| formula | symmetry | system | method | remark | result | experiment |
|---|---|---|---|---|---|---|
| Mg2Cd4S3Se3 | P3m1 | neutral O interstitial, 36-atom cell | AM05 | - | calculated largest energy gap near the Fermi level 1.086 eV; calculated HOMO-LUMO gap 1.086 eV | - |
| Ge$_7$SbSi$_{16}$ | No. 12 | near configuration | r²SCAN | - | calculated largest energy gap near the Fermi level 0.230 eV; calculated HOMO-LUMO gap 0.000 eV | - |
| K$_2$SnSe$_3$ (potassium tin selenide) | No. 2 | V$_{K}^{0}$ defect (6-fold site), 36 atoms per supercell | HSE | - | calculated largest energy gap near the Fermi level 1.321 eV; calculated HOMO-LUMO gap 1.321 eV; net μ$_{spin}$ per cell 1 μ_B; maximum local spin moment 0.305 μ_B | - |
| Cs$_2$BaI$_4$ (cesium barium iodide) | No. 12 | V$_{Cs}^{0}$ defect, 28 atoms per supercell | HSE | - | calculated largest energy gap near the Fermi level 4.055 eV; maximum local spin moment 0.123 μ_B | - |
| BeZn$_3$S$_4$ (beryllium zinc sulfide) | No. 215 | Ga$_{Zn}$ defect, 1 out of 12 | GGA-PBEsol | - | calculated largest energy gap near the Fermi level 2.103 eV; calculated HOMO-LUMO gap 0.000 eV | - |
| 2H-YCuO2 | P63/mmc | Si substituting for Cu, 12.5% Si | HSEsol | doubtful | calculated largest energy gap near the Fermi level 0.770 eV | undoped YCuO2 (phase not stated): optical gap 3.5 eV |
| kotoite-type Co$_3$B$_2$O$_6$ | - | Cu$_{Co}$ defect (site 1 of 2), 1 out of 12 | HISS | not the ground state | calculated largest energy gap near the Fermi level 3.890 eV; calculated HOMO-LUMO gap 3.890 eV; net μ$_{spin}$ per cell 34 μ_B; maximum local spin moment 2.731 μ_B | - |
| Ba$_2$TiSnO$_6$ (barium titanium tin oxide) | No. 225 | - | RS-DDH | - | calculated largest energy gap near the Fermi level 4.681 eV; calculated HOMO-LUMO gap 4.681 eV | - |
| Sc7NiCl12 | R-3 | - | optPBE-vdW | - | calculated largest energy gap near the Fermi level 0.246 eV; calculated HOMO-LUMO gap 0.095 eV | - |
| ordered Sn$_{0.125}$Si$_{0.375}$Ge$_{0.5}$ | No. 42 | Sn$_{Ge}^{0}$ defect (site 4 of 4), 32 atoms per supercell | HSE | - | calculated largest energy gap near the Fermi level 0.965 eV; calculated HOMO-LUMO gap 0.965 eV | - |
| Ba$_2$HgPSb | No. 2 | O$_{i}^{0}$ defect, 30 atoms per supercell | v2-sregTM | - | calculated largest energy gap near the Fermi level 0.374 eV; calculated HOMO-LUMO gap 0.374 eV | - |
| Be$_2$GeSiP$_4$ | No. 82 | Sb$_{P}$ defect, 1 out of 16 | r²SCAN | - | calculated largest energy gap near the Fermi level 0.843 eV; calculated HOMO-LUMO gap 0.843 eV | - |